When MnCu₄Al₅ (P4/mmm) ((100)-plane biaxial strain: -0.75%) is calculated with GGA-PBEsol, the spin polarisation of the electronic states near the Fermi level is -39.27 %, the largest on-site spin moment is 1.074 μ_B and the average in-plane stress (σxx + σyy)/2 (tensile > 0) is -1.226 GPa.
We ran r²SCAN on InBPSb (P3m1) (-3.6% strain along the [11̄00] axis, no transverse cell relaxation) and found that its average nearest-neighbor distance is 2.181 angstrom, its shortest Sb nearest-neighbour distance is 2.318 angstrom and its distance from antimony to the furthest atom in its first coordination sphere is 2.353 angstrom.
We ran r²SCAN on Mg₂Sc₆N (Fm3̄m) and found that its K0 is 65 GPa.
When Li₄Pb₂S₅O (Cm) is calculated with r²SCAN, the calculated energy gap is 0.58 eV.